Computed values

NiWO4 (space group P2/c), ion: O, by: vacancy, directions: 3 | r2SCAN+U (on a learned potential's structures, which DFT didn't relax again where its forces were small, with any size correction from that potential's own relaxations) (remark: here with no correction for the supercell's size) | migration barrier for O by vacancies in all three directions: 2.55 eV
cubic CaSiO3 perovskite (space group Pm-3m) | r2SCAN (on a learned potential's structures, which DFT didn't relax again where its forces were small, with any size correction from that potential's own relaxations) (remark: here with no correction for the supercell's size) | migration barrier for O by vacancies in all three directions: 0.30 eV
orthorhombic La2CoO4 (space group Cmce) | r2SCAN (on a learned potential's structures, which DFT didn't relax again where its forces were small, with any size correction from that potential's own relaxations) (remark: here with no correction for the supercell's size) | migration barrier for O by vacancies in all three directions: 1.46 eV
Ni2GeO4 (space group Fd-3m) | r2SCAN+U (on a learned potential's structures, which DFT didn't relax again where its forces were small, with any size correction from that potential's own relaxations) (remark: here with no correction for the supercell's size) | migration barrier for O by vacancies in all three directions: 1.32 eV
ZnIn2SnO6 (space group R3), ion: O, by: vacancy, directions: 3 | r2SCAN (on a learned potential's structures, which DFT didn't relax again where its forces were small, with any size correction from that potential's own relaxations) | migration barrier for O by vacancies in all three directions: 1.12 eV
cubic perovskite strontium metasilicate | r2SCAN (on a learned potential's structures, which DFT didn't relax again where its forces were small, with any size correction from that potential's own relaxations) | migration barrier for O by vacancies in all three directions: 0.31 eV